Computed values

gaseous GaCl(OH)⁺, singlet, cation of: chloro(hydroxo)gallium
functional: ωB97X-D3(BJ)
harmonic wavenumber (mode 1 of 6 in ascending order): 146 cm-1
harmonic wavenumber (mode 2 of 6 in ascending order): 162 cm-1
harmonic wavenumber (mode 3 of 6 in ascending order): 507 cm-1
harmonic wavenumber (mode 4 of 6 in ascending order): 761 cm-1
harmonic wavenumber (mode 5 of 6 in ascending order): 889 cm-1
harmonic wavenumber (mode 6 of 6 in ascending order): 3823 cm-1

unsaturated bond on a Ga atom bonded to three N atoms, close to the interface of SiO$_2$ on the polar faces of Al$_{0.25}$Ga$_{0.75}$N, 0.6 Å into the Al0.25Ga0.75N from interface 1, the metal face, (0001), of Al0.25Ga0.75N against SiO2, total charge +1, reaction: Ga-H + H on an anion → bare Ga + H2
functional: HISS + transition-state theory with a kT/h prefactor
remark: one path at one site in one model; the reactants have a lower arrangement; not checked against measurements
log10 of the zero-point-corrected forward rate per second (at 125 °C): 8.6
log10 of the zero-point-corrected forward rate per second (at 400 °C): 10.6